Calculations on Np2SrK2O7 (I4/mmm, No. 139) with r²SCAN yield a sizes of spin moments (with spin-orbit coupling, Np) of 1.61 μB. Calculations on SnCo2TlCl8 (R-3, No. 148) with r2SCAN+U+rVV10 yield a sizes of spin moments (with spin-orbit coupling, Co) of 2.52 μB and a sizes of spin moments (with spin-orbit coupling, Sn) of 0.23 μB. With r2SCAN+U, we obtain for W2SnMnLi4O12 (P1, No. 1) a sizes of spin moments (with spin-orbit coupling, Mn) of 2.53 μB and a net spin moment (with spin-orbit coupling) of 3.00 μB per formula unit. Calculations on FeTlF3 (Cmmm, No. 65) with r2SCAN+U yield a sizes of spin moments (with spin-orbit coupling, Fe) of 3.49 μB.